Computed values

MoOCl4 adsorbed on Mo(110) precovered with 3.6 C2H5 per nm², 1.12 nm² cell | rev-vdW-DF2 (remark: the layer rearranges into a higher form than its reference, and a lower one may exist; an adsorbed state may be short-lived; it may split as it lands) | shortest molybdenum-molybdenum bond from adsorbate to surface: 2.51 Å | shortest interfacial Cl–Mo bond, adsorbate Cl to surface Mo: 2.50 Å | shortest interfacial O–Mo bond, adsorbate O to surface Mo: 2.08 Å | longest molybdenum-chlorine bond length in the adsorbate: 2.59 Å | length of the Mo–O bond in the adsorbed state: 2.14 Å
Mo(N(CH3)2)3N adsorbed on Mo/N-terminated β-Mo2N(001) | rev-vdW-DF2 | shortest molybdenum-molybdenum bond from adsorbate to surface: 2.94 Å | shortest interfacial N–Mo bond, adsorbate N to surface Mo: 2.04 Å | longest molybdenum-nitrogen bond length in the adsorbate: 2.24 Å | longest carbon-nitrogen bond length in the adsorbate: 1.47 Å